DFT results

dichlorodifluoromethane (space group Fdd2)
functional: diffusion Monte Carlo on cohesion (with LDA's fixed nodes)
E_coh (DMC): 3.46 eV/atom

alpha-strontium metasilicate
functional: diffusion Monte Carlo on cohesion (with LDA's fixed nodes)
E_coh (DMC): 6.28 eV/atom

lithium calcium phosphate (space group P6_1)
functional: diffusion Monte Carlo on cohesion (with LDA's fixed nodes)
E_coh (DMC): 5.51 eV/atom

silicon
functional: diffusion Monte Carlo on cohesion (with LDA's fixed nodes)
E_coh (DMC): 4.644 eV/atom
measured: cohesive energy 450 kJ/mol (heat of vaporisation)

K4Na2TeO6 (space group P2_1/c)
functional: diffusion Monte Carlo on cohesion (with LDA's fixed nodes)
E_coh (DMC): 3.42 eV/atom

stibnite Sb2S3 (space group Pnma)
functional: diffusion Monte Carlo on cohesion (with LDA's fixed nodes)
E_coh (DMC): 3.112 eV/atom
measured: cohesive energy 3.12 eV per atom (heats of formation)

Ba2Sc2O5 (space group Pbam)
functional: diffusion Monte Carlo on cohesion (with LDA's fixed nodes)
E_coh (DMC): 6.25 eV/atom

magnesium phosphide (space group Ia-3)
functional: diffusion Monte Carlo on cohesion (with LDA's fixed nodes)
E_coh (DMC): 3.09 eV/atom

Cs2Te2 (space group Pbam)
functional: diffusion Monte Carlo on cohesion (with LDA's fixed nodes)
E_coh (DMC): 2.76 eV/atom

matlockite-type barium fluorobromide (space group P4/nmm)
functional: diffusion Monte Carlo on cohesion (with LDA's fixed nodes)
E_coh (DMC): 4.86 eV/atom

CaMgF4 (space group C2/c)
functional: diffusion Monte Carlo on cohesion (with LDA's fixed nodes)
E_coh (DMC): 5.14 eV/atom

Sr2Ca2Sb2O (space group I4/mmm)
functional: diffusion Monte Carlo on cohesion (with LDA's fixed nodes)
E_coh (DMC): 3.99 eV/atom

SrSeO3 (space group P21/m)
functional: diffusion Monte Carlo on cohesion (with LDA's fixed nodes)
E_coh (DMC): 4.54 eV/atom

Ba6N3H2Br (space group C2/m)
functional: diffusion Monte Carlo on cohesion (with LDA's fixed nodes)
E_coh (DMC): 3.51 eV/atom

LiBeP (space group P4/nmm)
functional: diffusion Monte Carlo on cohesion (with LDA's fixed nodes)
E_coh (DMC): 3.43 eV/atom

β-K2SO4-type cesium selenate
functional: diffusion Monte Carlo on cohesion (with LDA's fixed nodes)
E_coh (DMC): 3.77 eV/atom

Na2SiTeO6 (space group R3)
functional: diffusion Monte Carlo on cohesion (with LDA's fixed nodes)
E_coh (DMC): 4.46 eV/atom

alpha-sodium antimony disulfide
functional: diffusion Monte Carlo on cohesion (with LDA's fixed nodes)
E_coh (DMC): 3.21 eV/atom

NaP5 (space group Pnma)
functional: diffusion Monte Carlo on cohesion (with LDA's fixed nodes)
E_coh (DMC): 3.18 eV/atom

CaBe2N2 (space group I4/mcm)
functional: diffusion Monte Carlo on cohesion (with LDA's fixed nodes)
E_coh (DMC): 4.92 eV/atom

Al2AsP (space group I-42d)
functional: diffusion Monte Carlo on cohesion (with LDA's fixed nodes)
E_coh (DMC): 4.03 eV/atom

SrICl (space group Pnma)
functional: diffusion Monte Carlo on cohesion (with LDA's fixed nodes)
E_coh (DMC): 3.86 eV/atom

calcium carbide-III (space group C2/m)
functional: diffusion Monte Carlo on cohesion (with LDA's fixed nodes)
E_coh (DMC): 5.92 eV/atom

monoclinic strontium aluminate
functional: diffusion Monte Carlo on cohesion (with LDA's fixed nodes)
E_coh (DMC): 6.17 eV/atom